{"formula": "LaCu2Si2(100) surface", "sg": "I4/mmm, no. 139", "case": "8.2 Å slab", "xc": "PBEsol", "surface energy per unit area [J/m2]": 1.6}
{"formula": "CsAg3S2", "sg": "C2/m", "case": "(100) surface, 14.6 Å film", "xc": "PBEsol", "surface energy per unit area [J/m2]": 0.5}